DFT results

compound  system  theory  remark  breaking Cu-C bond distance at the TS [angstrom]  magnitude of the TS imaginary frequency with the slab atoms held fixed [cm-1]  zero-point vibrational energy correction to the forward reaction barrier [eV]
reaction Cu(hfac)(cod)* → Cu(hfac)* + cod* on Al-terminated θ-CuAl2(001) precovered with 1.6 hfac per nm²  1.83 nm² cell, cod: 1,5-cyclooctadiene, hfac: hexafluoroacetylacetonate  rev-vdW-DF2  the barrier may be far too high, as the path may not begin at the reactant's lowest pose; the surface itself rearranges; the layer rearranges into a higher form than its reference, and a lower one may exist; further bonds break past the saddle  3.60  52  -0.05